Computed values

We ran DFT (r2SCAN) on Li2CuBr3 in Imm2 and found that its distance to the next valence band is 0.10 eV.
When the barium calcium cadmium arsenide BaCaCdAs₂ in #36 is calculated with r2SCAN+rVV10, the distance to the next valence band is 0.00 eV.
We ran r2SCAN+rVV10 on Cs₂HfIBr₅ in #107 and found that its distance to the next valence band is 0.00 eV.
We ran r2SCAN+rVV10 on C₈H₈Br₂O₆ in #14 and found that its distance to the next valence band is 0.00 eV.